DFT results

r2SCAN+rVV10 predicts that YSiTe$_3$ (R-3, No. 148) (temperature: 300) has a κ$_{lat}$ along the highest-conductivity axis (T = 300 K, r2SCAN+rVV10) of 4.5 W/mK, a minimum principal component of κ$_{ph}$(300 K) from the BTE at the r²SCAN level of 1.05 W/mK, a lattice thermal conductivity anisotropy κ$_{max}$/κ$_{min}$ at 300 K (dispersion-corrected r2SCAN) of 4.3, a κ$_L$ (avg., isotopically pure, 300 K, r2SCAN-BTE) of 3.41 W/mK, a mean relative phonon linewidth at 300 K (dispersion-corrected r2SCAN) of 0.9 % and a proportion of κ$_L$ due to wave-like phonon tunnelling at 300 K (Boltzmann equation, r2SCAN) of 2 %.
r2SCAN+D4 gives LaOI (P4/nmm, No. 129) (temperature: 300) a κ$_{lat}$ along the highest-conductivity axis (T = 300 K, r2SCAN+rVV10) of 8.1 W/mK, a minimum principal component of κ$_{ph}$(300 K) from the BTE at the r²SCAN level of 0.89 W/mK, a lattice thermal conductivity anisotropy κ$_{max}$/κ$_{min}$ at 300 K (dispersion-corrected r2SCAN) of 9.2, a κ$_L$ (avg., isotopically pure, 300 K, r2SCAN-BTE) of 5.72 W/mK, a mean relative spectral width of the phonon modes at 300 K from Boltzmann transport theory at the r²SCAN level of 1.7 % and a Λ$_{50}$ at 300 K (phonon BTE, r2SCAN) of 32.0 nm.
r2SCAN+rVV10 gives TaOCl$_2$ (C2/m, No. 12) (temperature: 300) a κ$_{lat}$ along the highest-conductivity axis (T = 300 K, r2SCAN+rVV10) of 14.5 W/mK, a κ$_L$ (avg., isotopically pure, 300 K, r2SCAN-BTE) of 10.00 W/mK, a fractional four-phonon contribution to the inverse lifetime of heat-carrying phonons at 300 K from Boltzmann transport theory at the r2SCAN level of 12 %, a Λ$_{50}$ at 300 K (phonon BTE, r2SCAN) of 30.4 nm, a phononic thermal conductivity κ$_{ph}$ parallel to the crystallographic a axis at 300 K from the BTE at the r2SCAN level of 1.80 W/mK and a phonon thermal conductivity along b at 300 K from r²SCAN Boltzmann transport calculations of 14.44 W/mK.
r2SCAN+rVV10 gives NdLuO$_2$Br$_2$ (P4mm, No. 99) (temperature: 300) a κ$_{lat}$ along the highest-conductivity axis (T = 300 K, r2SCAN+rVV10) of 4.8 W/mK, a κ$_L$ (avg., isotopically pure, 300 K, r2SCAN-BTE) of 3.44 W/mK, a fractional four-phonon contribution to the inverse lifetime of heat-carrying phonons at 300 K from Boltzmann transport theory at the r2SCAN level of 15 % and a Λ$_{50}$ at 300 K (phonon BTE, r2SCAN) of 5.5 nm.